DFT results

Calculations on Sc-doped polar orthorhombic (Pca2_1) Hf0.5Zr0.5O2 with Sc on 6.25% of cation sites, compensating vacancies on 1.56% and uncompensated vacancies on 3.12% of the O sites (zero external stress, random alloy modelled by one Hf15Zr15Sc2O61 SQS) with r2SCAN (remark: not checked against measurements) yield a BH of 203 GPa and a G_VRH of 101 GPa.
Calculations on Pca21-phase HfO2 in which Zr fills adjacent cation planes normal to b in turn, on 75% of the cation sites (fully relaxed Zr24Hf8O64 supercell) with r2SCAN (remark: not checked against measurements) yield a BH of 210 GPa and a G_VRH of 110 GPa.